Calculated properties

When V7Pd (Im-3m, cubic) (spin-orbit: if heavy) is calculated with phonons alone in r²SCAN, at 300 K, the phonon-limited electrical resistivity at 300 K is 30.83 μΩ-cm and the electronic mean free path ℓ at T = 300 K from r²SCAN, with any spin–orbit coupling correction included is 4.1 nm.